Simulation summary

formula, system, functional, remark, "Ru 3d5/2 binding energy (referenced to the Fermi level, calibrated to one measured line) [eV]", Ru 3d5/2 CLS relative to the substrate component [eV]
Ru(0001) with one hcp-bound O atom per four top-layer Ru atoms (2×2 periodicity), "surface Ru atom (bonded to H and 9 Ru, and to As of the adsorbate; 1.1 Å below the adsorbate-free surface's top heavy atom) beside reacted AsH3 (split into As (on Ru) and 3 × H (on Ru)), at a coverage of 0.99/nm²", PBEsol ΔSCF on r2SCAN+rVV10 geometries, "its lab check passed, but had no case like this; other products may be lower", 279.62, -0.37